## K2BaCdBr6 (R3, #146)
r2SCAN meta-GGA results
r2SCAN gap without the coupling: 4.21 eV

## MnCrVSe4 (Cm, #8)
r2SCAN meta-GGA results
bulk modulus: 70 GPa

## FrGdHgS3 (Cmcm, #63)
r2SCAN+rVV10 results
nearest neighbours (Hg–S): 2.47 Å
nearest neighbours (Gd–S): 2.81 Å
nearest neighbours (Fr–S): 3.55 Å

## Rh2Pt8Sn (C2/m, #12)
r2SCAN meta-GGA results
electrons per atom (filled shells, Rh 4d): 8.2
band centre from the Fermi level (filled shells, Rh 4d): -2.65 eV
electrons per atom (filled shells, Pt 5d): 9.0
band centre from the Fermi level (filled shells, Pt 5d): -3.47 eV
electrons per atom (filled shells, Sn 5s): 1.3
band centre from the Fermi level (filled shells, Sn 5s): -8.98 eV

## AuInS2 (P2_1, #4)
r2SCAN+rVV10 results
hole mass (along b): 0.28 m_e
hole mass (along a): 2.0 m_e
hole mass (normal to the ab plane): 11 m_e

## Ba2Pd7ZnP3 (I-4m2)
r2SCAN meta-GGA results
resistivity times mean free path along worst axis: 57.7 ×10⁻¹⁶ Ω m²

## ScZr6In (P-6m2)
r2SCAN meta-GGA results
states at the Fermi level: 0.49 per eV per atom

## Mn(NH2)2F2 (C2/m, #12)
r2SCAN+rVV10 results
nearest neighbours (N–H): 1.02 Å
nearest neighbours (Mn–F): 1.80 Å